{"compound": "O vacancy with added Cl near the amorphous HfO2/amorphous In2O3 interface", "system": "distance from interface 1 into the amorphous HfO2: 0.0 Å", "method": "HISS", "remark": "one site in one model; shallow levels aren't counted", "lowest-formation-energy charge state across the whole amorphous In2O3 band gap [e]": 1}